DFT results

Pb₄Rh₄TiHf₃Li₄ in P4̄3m, no. 215
functional: r2SCAN
harmonic mean of the directional hole effective masses: 0.569 mₑ
median optical excitation energy: 3.082 eV
ΔE_mix vs. F4̄3m LiHfRhPb and F4̄3m LiTiRhPb: 0.622 meV atom⁻¹

YCa₄Se₅ in I4/m, no. 87
functional: r2SCAN
mean density of states in a window of roughly ±0.4 eV centred on E_F: 0.245 states/eV per atom

TlPrTe₂ in R3̄m, no. 166
functional: HSE06
magnetization M: 0.5 μ_B/atom

Y2GaSn2 in C2/m
functional: r2SCAN
θ_D from the mean sound velocity: 257.0 K

CuPt₂(001) in Cmcm, no. 63, slab thickness = 7.7 Å
functional: HSE06
remark: doubtful: it includes the strain energy of another functional's geometry
E_surf: 2.0 J m-2

Al₄B₂As₃Sb₃ in Cm, no. 8, Ge_{Sb} (site 2 of 3), 1/9 substitution
functional: PBEsol
remark: doubtful: it relaxed to a cell whose proportions differ from the given one's by over 8%
calculated E_LUMO − E_HOMO: 0.000 eV

Pd₂B in Pnnm, no. 58, Ni_{Pd}, doped with 12.5% nickel
functional: r²SCAN+SOC
mean density of states in a window of roughly ±0.4 eV centred on E_F: 0.273 states/eV per atom

Al₂Au₈Mg in P1̄, no. 2, neutral v_{Al}, 33-atom supercell, referenced to the pure elements
functional: PBEsol
remark: doubtful
formation energy E_f: 1.7 eV